DFT results

GW (G0W0 from r2SCAN) gives Rb2CsKAg4S4 (space group C2/m) (-1% biaxial strain in the (100) plane) a computed band gap E_g of 1.3 eV. HSE06 hybrid DFT predicts that FeAsO4 (space group I41md) (remark: doubtful: the run may have ended in a false, metastable or unconverged electronic or spin state) has a computed band gap E_g of 3.0 eV.